r2SCAN+U run on SnVF4 (C2/c, No. 15) finished: d_NN(V–F) = 2.07 Å, d_NN(Sn–F) = 2.29 Å
r2SCAN meta-GGA run on Ba5Ca2 (I4/mmm, No. 139) finished: minimum Ca–Ca interatomic distance = 3.96 Å, d_NN(Ba–Ca) = 4.14 Å, minimum Ba–Ba interatomic distance = 4.38 Å
r2SCAN meta-GGA run on Co3RhGa4 (Pmmm, No. 47) finished: d_NN(Co–Ga) = 2.44 Å, d_NN(Rh–Ga) = 2.51 Å
r2SCAN+U+rVV10 run on NaAg2CuCl5 (Cmc2_1, No. 36) finished: d_NN(Cu–Cl) = 2.19 Å, d_NN(Ag–Cl) = 2.62 Å, d_NN(Na–Cl) = 2.69 Å
r2SCAN meta-GGA run on La2CoCuZn (P2_1/m, No. 11) finished: d_NN(Co–Zn) = 2.49 Å, d_NN(Cu–Zn) = 2.56 Å, d_NN(La–Co) = 2.74 Å
r2SCAN meta-GGA run on TiAgAl2 (P4/mmm, No. 123) finished: d_NN(Ag–Al) = 2.80 Å, d_NN(Ti–Al) = 2.80 Å
r2SCAN+rVV10 run on C3H6ClNO (P2_1/c, No. 14) finished: d_NN(H–N) = 1.02 Å, d_NN(C–H) = 1.09 Å, d_NN(C–O) = 1.25 Å, d_NN(C–Cl) = 1.81 Å
r2SCAN meta-GGA run on La2Cu4GaSi3 (P-4m2) finished: d_NN(Cu–Si) = 2.42 Å, d_NN(Cu–Ga) = 2.46 Å, d_NN(La–Si) = 3.17 Å
r2SCAN meta-GGA run on Hf2PdCu3Al2 (P3m1, No. 156) finished: d_NN(Cu–Al) = 2.50 Å, d_NN(Pd–Al) = 2.57 Å, d_NN(Hf–Cu) = 2.65 Å
r2SCAN meta-GGA run on FePd4Pt3 (Pmmn, No. 59) finished: minimum Pt–Pt interatomic distance = 2.69 Å, d_NN(Fe–Pt) = 2.70 Å, d_NN(Fe–Pd) = 2.74 Å, d_NN(Pd–Pt) = 2.74 Å, minimum Pd–Pd interatomic distance = 2.75 Å
r2SCAN meta-GGA run on Gd2Ni2Al (Immm) finished: d_NN(Ni–Al) = 2.52 Å, d_NN(Gd–Ni) = 2.89 Å
r2SCAN meta-GGA run on ScMnCu4In2 (P4/mmm, No. 123) finished: d_NN(Cu–In) = 2.68 Å, d_NN(Mn–Cu) = 2.68 Å, d_NN(Sc–Cu) = 2.76 Å
r2SCAN+rVV10 run on SrCdCl4 (I4_1/a, No. 88) finished: d_NN(Cd–Cl) = 2.49 Å, d_NN(Sr–Cl) = 2.96 Å
r2SCAN meta-GGA run on ZrCuAl5 (P4/mmm) finished: d_NN(Cu–Al) = 2.48 Å, minimum Al–Al interatomic distance = 2.70 Å, d_NN(Zr–Al) = 2.88 Å
r2SCAN meta-GGA run on HoAuAl (Pnma, No. 62) finished: d_NN(Au–Al) = 2.60 Å, d_NN(Ho–Au) = 3.01 Å
r2SCAN meta-GGA run on Ce2RuRh3P4 (P-4m2) finished: d_NN(Rh–P) = 2.34 Å, d_NN(Ru–P) = 2.43 Å, d_NN(Ce–P) = 3.08 Å
r2SCAN meta-GGA run on Ag2AuSbS4 (Pmn2_1, No. 31) finished: d_NN(Au–S) = 2.31 Å, d_NN(Sb–S) = 2.33 Å, d_NN(Ag–S) = 2.53 Å
r2SCAN+rVV10 run on CrSiS3 (R-3, No. 148) finished: d_NN(Si–S) = 2.14 Å, d_NN(Cr–S) = 2.45 Å
r2SCAN+rVV10 run on CsSrInBr6 (P312, No. 149) finished: d_NN(In–Br) = 2.70 Å, d_NN(Sr–Br) = 3.03 Å, d_NN(Cs–Br) = 3.56 Å
r2SCAN+rVV10 run on C5H17N2NaO11P2 (P-1, No. 2) finished: d_NN(O–H) = 0.97 Å, d_NN(N–H) = 1.04 Å, d_NN(C–H) = 1.08 Å, minimum C–C interatomic distance = 1.37 Å, d_NN(C–O) = 1.42 Å, d_NN(P–O) = 1.50 Å
r2SCAN+rVV10 run on C8H12O2S (P2_1, No. 4) finished: d_NN(C–H) = 1.08 Å, minimum C–C interatomic distance = 1.34 Å, d_NN(O–S) = 1.45 Å
r2SCAN meta-GGA run on KAg(NO3)2 (C2/c, No. 15) finished: d_NN(N–O) = 1.25 Å, d_NN(Ag–O) = 2.36 Å, d_NN(K–O) = 2.67 Å
r2SCAN meta-GGA run on BaSr3Ca12 (P4/mmm) finished: minimum Ca–Ca interatomic distance = 4.02 Å, d_NN(Sr–Ca) = 4.02 Å, d_NN(Ba–Ca) = 4.05 Å
r2SCAN+U run on NiP3O9 (P-1, No. 2) finished: d_NN(P–O) = 1.47 Å, d_NN(Ni–O) = 1.99 Å
r2SCAN+rVV10 run on C14H20Cl2N2Na2O7S2 (C2, No. 5) finished: d_NN(O–H) = 0.97 Å, d_NN(C–H) = 1.08 Å, minimum C–C interatomic distance = 1.39 Å, d_NN(O–S) = 1.45 Å, d_NN(N–S) = 1.60 Å, d_NN(N–Cl) = 1.76 Å
r2SCAN+U run on CoMnSc2O6 (P2_1/c, No. 14) finished: d_NN(Mn–O) = 1.88 Å, d_NN(Co–O) = 2.01 Å, d_NN(Sc–O) = 2.07 Å
r2SCAN meta-GGA run on Tl2Pd2US4 (C2/m) finished: d_NN(Pd–S) = 2.36 Å, d_NN(U–S) = 2.65 Å, d_NN(Tl–Pd) = 3.10 Å
r2SCAN meta-GGA run on Ca3PuS4 (P4/mmm) finished: d_NN(Ca–S) = 2.84 Å, d_NN(Pu–S) = 2.84 Å
r2SCAN+rVV10 run on CdP15 (P-1, No. 2) finished: minimum P–P interatomic distance = 2.18 Å, d_NN(Cd–P) = 2.54 Å
r2SCAN+U run on CsMnZrF7 (Cmcm, No. 63) finished: d_NN(Zr–F) = 2.04 Å, d_NN(Mn–F) = 2.13 Å, d_NN(Cs–F) = 2.97 Å
r2SCAN meta-GGA run on Ca2MgIr3Ge4 (P-4m2) finished: d_NN(Ir–Ge) = 2.45 Å, d_NN(Mg–Ge) = 2.60 Å, d_NN(Ca–Ge) = 3.20 Å
r2SCAN meta-GGA run on Zr5CBi3 (P63/mcm) finished: d_NN(Zr–C) = 2.36 Å, minimum Zr–Zr interatomic distance = 2.97 Å, d_NN(Zr–Bi) = 3.01 Å